Computed values

We ran r²SCAN on Ni3Rh3Ga2 in Pmmm and found that its shear modulus is 72.0 GPa, its Young's modulus is 194 GPa, its Poisson's ratio is 0.35, its calculated density is 10.3 g/cm3, its bulk modulus under hydrostatic loading is 208 GPa and its universal elastic anisotropy index is 3.4.
When Al₃PtPd₃Si in R3 is calculated with r²SCAN, the shear modulus is 72.9 GPa, the Young's modulus is 193 GPa, the Poisson's ratio is 0.32, the calculated density is 9.07 g/cm3, the bulk modulus under hydrostatic loading is 179 GPa and the universal elastic anisotropy index is 0.09.
We ran r²SCAN on Hf₂MgSc₃ in P4/mmm and found that its shear modulus is 36.5 GPa, its Young's modulus is 92.0 GPa, its Poisson's ratio is 0.26, its calculated density is 6.10 g/cm3, its bulk modulus under hydrostatic loading is 64.2 GPa and its universal elastic anisotropy index is 1.1.
We ran r²SCAN on ScAgBaSe₂S in Cmcm and found that its shear modulus is 30.7 GPa, its Young's modulus is 77.5 GPa, its Poisson's ratio is 0.26, its calculated density is 5.42 g/cm3, its bulk modulus under hydrostatic loading is 54.2 GPa and its universal elastic anisotropy index is 0.08.
We ran r²SCAN on Zn₈Sr₃ in Immm and found that its shear modulus is 19.4 GPa, its Young's modulus is 50.9 GPa, its Poisson's ratio is 0.31, its calculated density is 5.20 g/cm3, its bulk modulus under hydrostatic loading is 44.8 GPa and its universal elastic anisotropy index is 0.29.
When La2NiRh3Si4 in P-4m2 is calculated with r²SCAN, the shear modulus is 25.5 GPa, the Young's modulus is 72.1 GPa, the Poisson's ratio is 0.42, the calculated density is 7.26 g/cm3, the bulk modulus under hydrostatic loading is 143 GPa and the universal elastic anisotropy index is 27.
When Mg3PdSn in Pmma is calculated with r²SCAN, the shear modulus is 24.3 GPa, the Young's modulus is 64.0 GPa, the Poisson's ratio is 0.32, the calculated density is 4.80 g/cm3, the bulk modulus under hydrostatic loading is 57.0 GPa and the universal elastic anisotropy index is 0.88.
When Y₃GdO₆ in C2 is calculated with r²SCAN, the shear modulus is 64.0 GPa, the Young's modulus is 168 GPa, the Poisson's ratio is 0.31, the calculated density is 5.71 g/cm3, the bulk modulus under hydrostatic loading is 147 GPa and the universal elastic anisotropy index is 0.11.